Calculated properties

[r2SCAN+rVV10] β-Si3N4(10-10) with 4.5 NH2 and 4.5 NH per nm², band of the symmetric N-H stretch of hydrogen-bonded NH2 bonded to Si (one mode per cell) at the reacting site after the step N-H* + SiMe3(NMe2) → N-SiMe3* + HNMe2, 1.3 nm² cell (remark: such values missed their lab check in r2SCAN+rVV10; the product may have lower forms): ω_harm = 3431 cm-1, harmonic frequency of the deuterated isotopologue (D replacing H) = 2486 cm-1
[PBEsol] uncovered (110) face of molybdenum, band of the symmetric Mo-Si stretch of SiH bonded to three Mo (one mode per cell) at the reacting site before the step SiH3* → SiH2* + H* (earlier: SiH4 dissociates at its bond to H), 1.1 nm² cell (remark: such values missed their lab check in r2SCAN+rVV10): ω_harm = 368 cm-1
[r2SCAN] 4H-SiC (P63mc), Ga on Si's site next to interstitial O, 4H polytype, charge 0, Cs symmetry, local vibrational mode: the 2nd highest of 2, mostly of atoms other than the defect's O: harmonic vibrational wavenumber = 1020 cm-1, harmonic frequency with ¹³C replacing one ¹²C atom 1.36 Å from the defect's O = 990 cm-1
[r2SCAN+rVV10] SiO2(101) (α-cristobalite, 4.9 single silanols/nm²), band of the O-H stretch of OH bonded to Si (one mode per cell) at the reacting site before the step O-SiMe3* + Al2Me6 → O-Al2Me5* + SiMe4 (earlier: SiMe3(NMe2) binds at O-H and loses NMe2 as HNMe2), 1.6 nm² cell (remark: such values missed their lab check in r2SCAN+rVV10): ω_harm = 3782 cm-1, anharmonic vibrational frequency in the Morse approximation = 3592 cm-1, harmonic frequency of the deuterated isotopologue (D replacing H) = 2754 cm-1
[r2SCAN] 2H-WSe2, P_Se–Mo_W pair, 2H polytype, at the measured lattice, charge 0, Cs symmetry, local vibrational mode: the 3rd highest of 3, mainly a stretch of W-P: harmonic vibrational wavenumber = 355 cm-1
[rev-vdW-DF2] NH2/H-terminated Si(100)-(2×1) (one of each per dimer, all NH2 on the same side of the dimer row), band of the N-C stretch of CH2 bonded to C and N (mixed with the C-C stretch of CH3 bonded to C; wag of NH2 bonded to Hf and Si; the lower in wavenumber of 2 such; one mode per cell) at the reacting site after the step N-H* + Hf(NEtMe)4 → N-Hf(NEtMe)3* + HNEtMe, 1.2 nm² cell (remark: the product may have lower forms): ω_harm = 853 cm-1
[r2SCAN] GaN, Si_Ga–Mg_Ga pair, charge 0, C1 symmetry, local vibrational mode: the 4th highest of 9, mainly a stretch of N-Si (remark: may lie within the host's longitudinal optical band): harmonic vibrational wavenumber = 757 cm-1, harmonic LVM frequency ω with ³⁰Si instead of ²⁸Si as the defect Si atom = 753 cm-1
[r2SCAN+rVV10] uncovered (111) face of iridium, band of the bend of CH bonded to two C and Ru (mixed with the C-C stretch of CH bonded to two C and Ru; the 3rd highest in wavenumber of 6 such; 2 modes per cell) at the reacting site after the step RuCp2 → Ru(C5H5)* + C5H5*, 1.0 nm² cell (remark: such values missed their lab check in r2SCAN+rVV10; the product may have lower forms): harmonic band position averaged over modes with intensities as weights = 1074 cm-1, harmonic frequency of the deuterated isotopologue (D replacing H) = 818 cm-1
[r2SCAN+rVV10] uncovered (111) face of gold, gain peak (mostly the symmetric C-H stretch of CH3 bonded to Si) in the infrared difference spectrum (after less before, reacting groups only, field normal to the surface, 20 cm-1 line width) of the step SiMe3(NMe2) → SiMe3* + NMe2*, 1.2 nm² cell (remark: such values missed their lab check in r2SCAN+rVV10; the real surface's full reconstruction is left out; the product may have lower forms): ω_harm = 2999 cm-1
[rev-vdW-DF2] uncovered (111) face of copper, band of the symmetric Si-C stretch of CH3 bonded to Si (one mode per cell) at the reacting site after the step SiMe3(NMe2) → SiMe3* + NMe2*, 0.9 nm² cell (remark: such values missed their lab check in r2SCAN+rVV10; the product may have lower forms): ω_harm = 592 cm-1
[HSE06 at r2SCAN's lattice] cubic Y2O3 (Ia-3, no. 206), N_O–Ge_Y pair, charge -2, C1 symmetry, local vibrational mode: the only one, mainly a stretch of Ge-N (remark: its lab check passed, but had no case like this): harmonic vibrational wavenumber = 709 cm-1
[r2SCAN+rVV10] hydroxylated (-111) surface of monoclinic HfO2 with 2.3 terminal OH/nm² and 2.3 bridging OH/nm², band of the bend of OH bonded to two Hf (mixed with the motion of the slab's own bonds; the 5th highest in wavenumber of 5 such; one mode per cell) at the reacting site before the step O-H* + RuCp2 → O-Ru(C5H5)* + CpH, 1.3 nm² cell (remark: such values missed their lab check in r2SCAN+rVV10): ω_harm = 582 cm-1
[r2SCAN+rVV10] uncovered (111) face of platinum, band of the Hf-Cl stretch of Cl bonded to Hf (2 modes per cell) at the reacting site after the step HfCl4 → HfCl3* + Cl*, 1.1 nm² cell (remark: such values missed their lab check in r2SCAN+rVV10; the product may have lower forms): harmonic band position averaged over modes with intensities as weights = 361 cm-1
[r2SCAN+rVV10] amorphous InGaZnO4 with 6.9 OH per nm², band of the O-H stretch of hydrogen-bonded OH bonded to two Zn (the lower in wavenumber of 2 such; one mode per cell) at the reacting site after the step O-MoO2Cl* + H2O → O-MoO2(OH)* + HCl (earlier: MoO2Cl2 binds at O-H and loses Cl as HCl), 1.2 nm² cell (remark: such values missed their lab check in r2SCAN+rVV10; one small patch, and a learned potential made the glass; the product may have lower forms): ω_harm = 3584 cm-1, harmonic frequency of the deuterated isotopologue (D replacing H) = 2609 cm-1
[PBEsol] Si0.5Ge0.5(100) with OH on the Si atom and H on the Ge atom of every dimer, alternating sides along the row, band of the Si-O stretch of OH bonded to Si (mixed with the bend of OH bonded to Si; motion of the slab's own bonds; the lower in wavenumber of 2 such; 3 modes per cell) at the reacting site before the step O-H* + SiMe3(NMe2) → O-SiMe3* + HNMe2, 1.2 nm² cell (remark: one random arrangement of the alloy): harmonic band position averaged over modes with intensities as weights = 782 cm-1
[r2SCAN] α-Al2O3 (R-3c), C on Al's site next to La on Al's site, charge +1, C1 symmetry, local vibrational mode: the highest of 3 (remark: its lab check passed, but had no case like this): harmonic vibrational wavenumber = 1443 cm-1, harmonic LVM frequency (defect carbon as ¹³C instead of ¹²C) = 1401 cm-1, harmonic vibrational frequency with ¹⁸O substituted for ¹⁶O at an O site 1.28 Å from the defect C atom = 1430 cm-1
[r2SCAN] A-type La2O3, H_i, charge -1, D3d symmetry, local vibrational mode: the 2nd highest of 3: harmonic vibrational wavenumber = 744 cm-1, ω_harm (70-site cell, 1 k-point) = 740 cm-1, harmonic vibrational frequency of the deuterated defect (H → D) = 595 cm-1
[RPBE at r2SCAN's lattice] wurtzite AlN (P63mc), Si on Al's site next to interstitial N, charge 0, Cs symmetry, local vibrational mode: the highest of 2, an asymmetric N-N-Si stretch: harmonic vibrational wavenumber = 1189 cm-1
[RPBE at r2SCAN's lattice] HfZrO4 (Pc), Ta on Hf's site next to interstitial H, polar orthorhombic phase, Hf and Zr in alternate (001) planes, charge -1, C1 symmetry, local vibrational mode: the 2nd highest of 3: harmonic vibrational wavenumber = 1413 cm-1
[rev-vdW-DF2] SH/H-terminated Ge(100)-(2×1) (one of each per dimer, all SH on the same side of the dimer row), band of the S-H stretch of weakly hydrogen-bonded SH bonded to Ge (one mode per cell) at the reacting site after the step S-H* + SiMe3(NMe2) → S-SiMe3* + HNMe2, 1.3 nm² cell (remark: the product may have lower forms): ω_harm = 2413 cm-1
[HSE06 at r2SCAN's lattice] zincblende ZnS (F-43m, no. 216), H_i–H_i pair, charge 0, D2d symmetry, local vibrational mode: the 2nd highest of 4, mainly a rattling of the whole H2 molecule, 2-fold degenerate: ω_harm (64-site cell, 1 k-point) = 790 cm-1
[r2SCAN+rVV10] uncovered (0001) face of ruthenium, band of the antisymmetric deformation of CH3 bonded to Si (the lower in wavenumber of 2 such; one mode per cell) at the reacting site after the step SiMe3* → SiMe2* + Me* (earlier: SiMe3(NMe2) dissociates at its bond to NMe2), 1.0 nm² cell (remark: such values missed their lab check in r2SCAN+rVV10; the product may have lower forms): ω_harm = 1348 cm-1, harmonic frequency of the deuterated isotopologue (D replacing H) = 970 cm-1
[RPBE at r2SCAN's lattice] wurtzite ZnO (P63mc), Mg on Zn's site next to interstitial Li, charge +1, Cs symmetry, local vibrational mode: the highest of 5 (remark: its lab check passed, but had no case like this; may lie within the host's longitudinal optical band): harmonic vibrational wavenumber = 583 cm-1
[PBEsol at r2SCAN's lattice] CdTe, H_i–Vac_Cd pair, charge -1, C3v symmetry, local vibrational mode: the 2nd highest of 2, a bend or wag of H across its bond to Te, 2-fold degenerate: ω_harm (64-site cell, 1 k-point) = 369 cm-1